Simulation summary

At the transition-state theory on optB88-vdW//r2SCAN+rVV10 (no better than guessing on published processes) level, the initial uptake of TaCl5 with no inhibitor on clean Ru(0001) vs. amorphous SiO₂ with 4.1 OH/nm² (P_prec = 10 Pa) (remark: r2SCAN+rVV10 missed its lab check on sticking probabilities; first steps on ideal surfaces, not a film's selectivity; one patch of a glass that a learned potential made; the slab has a lower form; this approach missed its lab check on selectivity; uptake on Ru(0001) may be too high) shows a decadic logarithm of the uptake rate ratio r(Ru(0001))/r(SiO₂) at 250 °C of 0.0, a decadic logarithm of the uptake rate ratio r(Ru(0001))/r(SiO₂) at 400 °C of 0.1 and a decadic logarithm of the uptake rate ratio r(Ru(0001))/r(SiO₂) at 550 °C of 0.2.